Computed values

Compound; Symmetry; Case; Method; Remark; Result
MgHgZn2SeS3; Cm; -; GGA-PBEsol; -; "harmonic average of the effective mass of holes over crystal directions 0.430 mₑ; G_VRH 21.89 GPa; Young's modulus (Voigt–Reuss–Hill average) 58.89 GPa; frequency of the highest optical mode at Γ in the computed cell 353.0 cm-1; mixing enthalpy with respect to Cm MgHgZn₂Se₄ and Cm MgHgZn₂S₄ -8.100 meV/atom; νH 0.345"
triclinic Ag₃Zn₄Al₄; P1̄; -; PET-OMAD-S (machine-learned potential); -; mean atomic volume 15.5 Å^3/atom
trigonal ZrTiMn₄(101̄0); P3̄m1; 12.4 Å slab; HSE; -; N(E) within ~0.2 eV of EF 0.598 states/eV per atom
orthorhombic Ti₂PtSiGe; Pmc2₁; -; r2SCAN+SOC; -; ΔHf -0.82 eV/atom
RhPCl2; P3m1; sheet, 2 layers; optB86b-vdW; doubtful; VBM depth below vacuum 7.06 eV
CaLa2Si2; P4/mbm; -; DFT-LDA; -; N(E) within ~0.4 eV of EF 0.581 states/eV per atom
orthorhombic magnesium aluminate; Cmcm; boron substituting for aluminum, site fraction 1/12; GGA-PBEsol; -; "calculated widest band gap in the vicinity of the Fermi level 4.535 eV; calculated energy of the lowest unoccupied state relative to the highest occupied state 4.535 eV"
γ-H₄NBr; P4/nmm; sheet, 1L nanosheet; PET-OMat-S+D3(BJ) (machine-learned potential); -; ΔHf -0.65 eV/atom
tetragonal ZrNi₅Al₄(110); P4/mmm; 4.1 Å slab; HISS; doubtful; N(E) within ~0.2 eV of EF 0.446 states/eV per atom
CuBS2; I-42d; Ni substituting for Cu, 1 in 8; MACE-MPA-0 (machine-learned potential); -; ΔE_sub 0.23 eV
LaGa2Ge2; P-3m1; -; GGA-PBEsol; -; wavenumber of the lowest-lying optical phonon at the Brillouin zone centre (negative if imaginary) 73.70 cm-1
orthorhombic Ga₂Al₃P₃Sb₂(100); Imm2; 8.1 Å slab; PET-OMat-S (machine-learned potential); -; surface formation energy 0.59 J/m²